According to DFT-r2SCAN, BaIrIn6 (space group P4/mmm) has an Ir–In nearest-neighbor distance of 2.79 Å, a minimum In–In interatomic distance of 2.82 Å and a Ba–In nearest-neighbor distance of 3.62 Å.

According to r2SCAN+rVV10, Sn₄AsTe₃ (space group P4/mmm, no. 123) has a Sn–As nearest-neighbor distance of 2.84 Å and a Sn–Te nearest-neighbor distance of 3.08 Å.

At the DFT-r2SCAN level, Ti₂Pd₂Pt (space group Cmcm, no. 63) shows a Ti–Pd nearest-neighbor distance of 2.63 Å and a Ti–Pt nearest-neighbor distance of 2.69 Å.

At the DFT-r2SCAN level, InF₂ (space group C2/m, no. 12) shows an In–F nearest-neighbor distance of 2.08 Å.

According to DFT-r2SCAN, Ba₂SrCrN₄ (space group Pmmn, no. 59) has a Cr–N nearest-neighbor distance of 1.73 Å, a Sr–N nearest-neighbor distance of 2.43 Å and a Ba–N nearest-neighbor distance of 2.76 Å.

At the DFT-r2SCAN level, La₄Pd (space group I4/m, no. 87) shows a La–Pd nearest-neighbor distance of 3.15 Å.

According to DFT-r2SCAN, NaSrAsO₄ (space group Pnma, no. 62) has an As–O nearest-neighbor distance of 1.68 Å, a Na–O nearest-neighbor distance of 2.38 Å and a Sr–O nearest-neighbor distance of 2.46 Å.

At the DFT-r2SCAN level, PaO(PO4) (space group C2/c) shows a P–O nearest-neighbor distance of 1.53 Å and a Pa–O nearest-neighbor distance of 2.09 Å.

According to DFT-r2SCAN, AgBiCr₂O₈ (space group P3̄m1, no. 164) has a Cr–O nearest-neighbor distance of 1.58 Å, a Bi–O nearest-neighbor distance of 2.32 Å and an Ag–O nearest-neighbor distance of 2.50 Å.

At the DFT-r2SCAN level, La₃Ru₄Ga₄ (space group I4̄3m, no. 217) shows a Ru–Ga nearest-neighbor distance of 2.44 Å and a La–Ga nearest-neighbor distance of 3.16 Å.

According to DFT-r2SCAN, Mg5In (space group Cm) has a minimum Mg–Mg interatomic distance of 3.12 Å and a Mg–In nearest-neighbor distance of 3.14 Å.

According to DFT-r2SCAN, SrNi₂Pt₃ (space group P6/mmm, no. 191) has a Ni–Pt nearest-neighbor distance of 2.54 Å and a Sr–Ni nearest-neighbor distance of 3.11 Å.

According to r2SCAN+rVV10, GaGeSe₃ (space group P3̄1m, no. 162) has a minimum Ge–Ge interatomic distance of 2.35 Å, a Ge–Se nearest-neighbor distance of 2.36 Å and a Ga–Se nearest-neighbor distance of 2.64 Å.

According to DFT-r2SCAN, Er₆Mn₂₃ (space group Fm3̄m, no. 225) has a minimum Mn–Mn interatomic distance of 2.59 Å and an Er–Mn nearest-neighbor distance of 3.09 Å.

According to DFT-r2SCAN, CaAu2Al2 (space group P4/nmm) has an Au–Al nearest-neighbor distance of 2.51 Å and a Ca–Au nearest-neighbor distance of 3.33 Å.

According to DFT-r2SCAN, NaLi₂Mg₂SbO₆ (space group C2/m, no. 12) has a Sb–O nearest-neighbor distance of 1.98 Å, a Mg–O nearest-neighbor distance of 2.07 Å, a Li–O nearest-neighbor distance of 2.14 Å and a Na–O nearest-neighbor distance of 2.28 Å.

According to r2SCAN+rVV10, NH4Cl·NH3 (space group Pca21) has a N–H nearest-neighbor distance of 1.02 Å and a H–Cl nearest-neighbor distance of 2.19 Å.

At the DFT-r2SCAN level, Sr₂MgAg₆ (space group P3̄m1, no. 164) shows a minimum Ag–Ag interatomic distance of 2.82 Å, a Mg–Ag nearest-neighbor distance of 2.83 Å and a Sr–Ag nearest-neighbor distance of 3.31 Å.

At the r2SCAN+U level, Pb₂CoNpO₈ (space group Cmmm, no. 65) shows a Np–O nearest-neighbor distance of 2.02 Å, a Co–O nearest-neighbor distance of 2.07 Å and a Pb–O nearest-neighbor distance of 2.14 Å.

At the r2SCAN+rVV10 level, C₁₄H₁₅N₃O₄S (space group P1̄, no. 2) shows a C–S nearest-neighbor distance of 1.68 Å.

At the DFT-r2SCAN level, Hf3Al (space group Pm-3m) shows a Hf–Al nearest-neighbor distance of 3.05 Å and a minimum Hf–Hf interatomic distance of 3.05 Å.

According to DFT-r2SCAN, CuAu₄ (space group I4/mmm, no. 139) has a Cu–Au nearest-neighbor distance of 2.66 Å and a minimum Au–Au interatomic distance of 2.91 Å.

At the r2SCAN+rVV10 level, PdGa₂I₄Br₂Cl₂ (space group C2/m, no. 12) shows a Ga–Cl nearest-neighbor distance of 2.15 Å, a Ga–Br nearest-neighbor distance of 2.31 Å, a Ga–I nearest-neighbor distance of 2.61 Å and a Pd–I nearest-neighbor distance of 2.63 Å.

According to r2SCAN+rVV10, Ta₃Se₂ (space group Aem2, no. 39) has a Ta–Se nearest-neighbor distance of 2.54 Å and a minimum Ta–Ta interatomic distance of 2.81 Å.

At the r2SCAN+rVV10 level, Ba₄RhAuZn₂ (space group P6̄m2, no. 187) shows an Au–Zn nearest-neighbor distance of 2.61 Å, a Rh–Zn nearest-neighbor distance of 2.61 Å, a Ba–Rh nearest-neighbor distance of 3.32 Å and a Ba–Zn nearest-neighbor distance of 3.32 Å.

According to DFT-r2SCAN, CaBi2O4 (space group Pnma) has a Bi–O nearest-neighbor distance of 2.13 Å and a Ca–O nearest-neighbor distance of 2.42 Å.

According to r2SCAN+rVV10, As2Te5 (space group C2/m) has an As–Te nearest-neighbor distance of 2.65 Å and a minimum Te–Te interatomic distance of 3.00 Å.

At the DFT-r2SCAN level, CsRhS₂ (space group R3̄m, no. 166) shows a Rh–S nearest-neighbor distance of 2.43 Å and a Cs–S nearest-neighbor distance of 3.37 Å.

According to r2SCAN+rVV10, NpI₂Br (space group C2/m, no. 12) has a Np–Br nearest-neighbor distance of 2.88 Å and a Np–I nearest-neighbor distance of 3.12 Å.

At the r2SCAN+U level, LiPuBr₃ (space group P2₁/m, no. 11) shows a Li–Br nearest-neighbor distance of 2.49 Å and a Pu–Br nearest-neighbor distance of 3.02 Å.

According to DFT-r2SCAN, Ba2Pd3AuGe4 (space group P-4m2) has a Pd–Ge nearest-neighbor distance of 2.59 Å, an Au–Ge nearest-neighbor distance of 2.62 Å and a Ba–Ge nearest-neighbor distance of 3.42 Å.

At the r2SCAN+rVV10 level, Ba₃Bi₄ (space group Cmcm, no. 63) shows a minimum Bi–Bi interatomic distance of 3.21 Å and a Ba–Bi nearest-neighbor distance of 3.55 Å.